Crystal  Space group  Case  Functional  Remark  Substitution energy [eV]
NbMo2Se4Te2  -  Bi substituting for Mo (next to 6 Se) in a sheet, 1 in 6  MACE-MPA-0 (machine-learned potential)  -  3.15
Ti2AlC MAX phase  P63/mmc  Ru substituting for Al, 1 in 8  BEEF-vdW  doubtful: it includes the strain energy of another functional's geometry  1.31
Hf$_{5}$Te$_{4}$  I4/m  Mn dopant on a Hf site (13-fold site), site fraction 1/15  PET-OMat-S (machine-learned potential)  -  1.39
ordered TaWS$_{3.5}$Te$_{0.5}$  P1  Sc dopant on a Ta site (4-fold site), site fraction 1/4  DFT-r2SCAN  doubtful: it includes the strain energy of another functional's geometry  -0.27
Bi$_{2}$CdCa$_{2}$  Cmc2$_{1}$  Hg dopant on a Cd site, site fraction 1/6  DFT-r2SCAN  -  0.33
ZnIrMg$_{4}$  I4/m  Au dopant on an Ir site, site fraction 1/10  mBEEF  doubtful: it includes the strain energy of another functional's geometry  -0.32
PdTiSi  Pnma  Nb dopant on a Ti site, site fraction 1/8  PET-MAD-S 1.6 (machine-learned potential)  -  0.40
BiSn$_{2}$LiSe$_{4}$  P2/m  Zn dopant on a Bi site, site fraction 1/4  r²SCAN+SOC  doubtful: it includes the strain energy of another functional's geometry  -0.16